Simulation summary

NaHg in I4/mmm, #139, wavelength: 800, thickness: 10
functional: PBEsol, for the best-conducting or the mean polarisation
lowest plasmon energy ħω_p (highest-conductivity or averaged polarization): 2.09 eV

ThP in Fm-3m, #225
functional: r2SCAN, for the best-conducting or the mean polarisation
remark: above a zero of ε1 at 1.81 eV that is too damped to count
lowest plasmon energy ħω_p (highest-conductivity or averaged polarization): 5.68 eV

HfNbP in Pnma, #62
functional: r2SCAN, for the best-conducting or the mean polarisation
lowest plasmon energy ħω_p (highest-conductivity or averaged polarization): 20.94 eV

NiSbS in P213, #198
functional: r2SCAN, for the best-conducting or the mean polarisation
lowest plasmon energy ħω_p (highest-conductivity or averaged polarization): 6.17 eV

Na2SnBi in P4/mmm, #123, wavelength: 633, thickness: 10
functional: PBEsol, for the best-conducting or the mean polarisation
lowest plasmon energy ħω_p (highest-conductivity or averaged polarization): 3.12 eV

Lu2NiSn6 in Cmmm, #65
functional: r2SCAN, for the best-conducting or the mean polarisation
lowest plasmon energy ħω_p (highest-conductivity or averaged polarization): 14.47 eV

AgWO3 in Pm-3m
functional: r2SCAN, for the best-conducting or the mean polarisation
lowest plasmon energy ħω_p (highest-conductivity or averaged polarization): 2.30 eV

LiAl2 in I41/amd
functional: r2SCAN, for the best-conducting or the mean polarisation
lowest plasmon energy ħω_p (highest-conductivity or averaged polarization): 14.35 eV

LiZnGa in P-6m2, #187
functional: r2SCAN, for the best-conducting or the mean polarisation
lowest plasmon energy ħω_p (highest-conductivity or averaged polarization): 12.73 eV

LaAuSb2 in P4/nmm, #129, wavelength: 633, thickness: 10
functional: PBEsol, for the best-conducting or the mean polarisation
lowest plasmon energy ħω_p (highest-conductivity or averaged polarization): 13.09 eV

Mg2Ga in I41/amd, #141
functional: r2SCAN, for the best-conducting or the mean polarisation
lowest plasmon energy ħω_p (highest-conductivity or averaged polarization): 12.71 eV

Au4GaSn3Sb in R3m, #160, wavelength: 633, thickness: 10
functional: PBEsol, for the best-conducting or the mean polarisation
lowest plasmon energy ħω_p (highest-conductivity or averaged polarization): 13.14 eV